- P-6m2 WN(10-10) on P-4m2 AlInAs2(112) [zincblende (110)]: r²SCAN+rVV10 shortest interatomic distance across the interface 1.95 Å, interface dipole Δ 0.58 eV
- Pt(110) contact on β-Ga$_2$O$_3$(100) with Ga replaced by Mg at the interface, 0.94×10¹⁴ cm⁻²: DFT (r2SCAN) (remark: an idealized interface; this method failed its lab check on Si and Ge) ΔΦ$_{Bn}$ (doped − undoped) 0.29 eV
- BaPd (010)/LaMg$_3$ (111) junction: r²SCAN+rVV10 ideal work of separation (W$_{sep}$) 1.18 J m⁻², shortest interatomic distance across the interface 2.64 Å, work function difference (BaPd minus LaMg$_3$) -0.25 eV
- film of Ta$_2$N (10-10) on GdScO$_3$ (110): r²SCAN+rVV10 with HSE06 band edges (remark: this method failed a lab check: a barrier's change between two metals on one substrate; 4f levels left out) n-type Schottky barrier height 1.69 eV, p-type Schottky barrier height 4.59 eV
- P21/m TiS3(001) on C2/c CaAl4O7(110): r²SCAN+rVV10 with HSE06 band edges E$_v$(TiS$_3$) - E$_v$(CaAl$_4$O$_7$) 1.00 eV, E$_c$(TiS$_3$) - E$_c$(CaAl$_4$O$_7$) -3.79 eV
- Fm-3m Li2O(111) on Fd-3m Si(100): r²SCAN+rVV10 shortest interatomic distance across the interface 1.71 Å, interface dipole Δ -3.96 eV
- GeO$_2$/Ge (001) junction: r²SCAN+rVV10 (remark: an idealized interface; not checked against measurements) high-frequency (clamped-ion) inverse interface capacitance 0.3 m²/F, clamped-ion EOT penalty 0.1 Å
- MoSe$_2$ (0001)/BaMg$_2$Sb$_2$ (0001) junction: r²SCAN+rVV10 ideal work of separation (W$_{sep}$) 0.40 J m⁻², shortest interatomic distance across the interface 2.93 Å, interface dipole Δ 0.09 eV